formula	system	theory	remark	result
amorphous In-Ga-Zn oxide (In:Ga:Zn = 3:2:1)	Ga atom (bonded to 4 O at 1.80 to 1.88 Å), defect-free, quenched sample 6	HSE06 on r2SCAN geometries	such values missed their lab check; a learned potential made the glass	C_Q(⁷¹Ga) -19.2 MHz
amorphous In-Ga-Zn-O (In:Ga:Zn = 1:2:1)	Ga atom (neighbours O at 1.82, 1.87, 1.99, 2.01 and 2.03 Å; nearest metal In at 3.12 Å; 2.8 Å from the defect) at interstitial H (charge +1; as a hydroxyl; nearest metals Zn at 2.3 Å, In at 2.4 Å, Ga at 2.6 Å, In at 2.6 Å and Ga at 2.8 Å)	LAK on r2SCAN geometries	such values missed their lab check; a learned potential made the glass	C_Q(⁷¹Ga) -20.7 MHz; quadrupolar asymmetry 0.57
amorphous In-Ga oxide (In:Ga = 1:2)	Ga atom (bonded to 4 O; 3.52 Å from the defect) at interstitial H (charge +1; as a hydroxyl; nearest metals Ga at 2.4 Å, In at 2.6 Å, In at 2.7 Å, In at 3.0 Å and Ga at 3.1 Å)	HSE06 on r2SCAN geometries	such values missed their lab check; a learned potential made the glass	C_Q(⁷¹Ga) -8.4 MHz
InGaZnO4 (amorphous, low density, 5.24 g/cm³)	Ga atom (bonded to 4 O; 3.86 Å from the defect) at an O vacancy (charge 0; the missing O was bonded to 2 Ga and 1 Zn; nearest metals Ga at 1.3 Å, Ga at 1.5 Å, Zn at 3.1 Å, Ga at 3.9 Å and In at 3.9 Å)	HSE06 on r2SCAN geometries	such values missed their lab check; a learned potential made the glass	C_Q(⁷¹Ga) -8.1 MHz